[r²SCAN] molybdenum diphosphide (MoP2) (C2/m): mean distance from the Mo site to its 8 nearest neighbours = 2.525 Å